DFT results

TiNbMo2Al12 (space group I4/mmm), V_{Mo}^×, 32-atom cell by OFR2 -> near-Fermi-level density of states (DOS, window half-width ≈ 0.4 eV) 0.284 states/eV per atom
FePd9Sn2 (space group P4/mmm), neutral Pd vacancy (site 3 of 4), 24-atom cell by r²SCAN -> near-Fermi-level density of states (DOS, window half-width ≈ 0.4 eV) 0.544 states/eV per atom, spin polarisation of the electronic states near the Fermi level -17.92 %, net magnetic moment of the simulation cell (spin only) 9.114 μ_B, maximum local spin moment 3.550 μ_B
RuCo6 (space group R-3m), Ni substituting for Ru, 14.3% Ni by BEEF-vdW -> near-Fermi-level density of states (DOS, window half-width ≈ 0.4 eV) 1.231 states/eV per atom, spin polarisation of the electronic states near the Fermi level -48.39 %, net magnetic moment of the simulation cell (spin only) 66.36 μ_B, maximum local spin moment 1.664 μ_B
Ti2TaNbAl12 (space group P4/mmm) by r²SCAN+SOC -> near-Fermi-level density of states (DOS, window half-width ≈ 0.4 eV) 0.288 states/eV per atom
MgZr4Se8 (space group C2/m), I_{Se} (site 1 of 3), 1 in 16 by r²SCAN -> near-Fermi-level density of states (DOS, window half-width ≈ 0.4 eV) 0.397 states/eV per atom
IrCo3Al4 (space group P4/mmm), Co_{Ir}^×, 32-atom cell by PBEsol (remark: doubtful: the average over energy may be far from the value at the Fermi level itself, and can even change the other way) -> near-Fermi-level density of states (DOS, window half-width ≈ 0.4 eV) 0.446 states/eV per atom
Cu3AsTe4 (space group Pmn21), Sb substituting for As, 1 in 4 by HSE06 -> near-Fermi-level density of states (DOS, window half-width ≈ 0.4 eV) 0.129 states/eV per atom
BiTeS2O (space group P4/nmm) by HSE06 -> near-Fermi-level density of states (DOS, window half-width ≈ 0.4 eV) 0.139 states/eV per atom
Mg2NbRh4In (space group P4/mmm), Al substituting for In, 1 in 4 by PBEsol -> near-Fermi-level density of states (DOS, window half-width ≈ 0.4 eV) 0.334 states/eV per atom
YbCr4Al8 (space group I4/mmm), Co_{Cr}, 25% Co by PBEsol (remark: doubtful) -> near-Fermi-level density of states (DOS, window half-width ≈ 0.4 eV) 1.369 states/eV per atom
La2Pd3AgGe4 (space group P-4m2), Ge_{Pd}^× (5-fold site), 30-atom cell by r²SCAN+SOC -> near-Fermi-level density of states (DOS, window half-width ≈ 0.4 eV) 0.413 states/eV per atom
Ni2As (space group Fm-3m), Ag substituting for Ni, 1 in 16 by mBEEF -> near-Fermi-level density of states (DOS, window half-width ≈ 0.4 eV) 0.784 states/eV per atom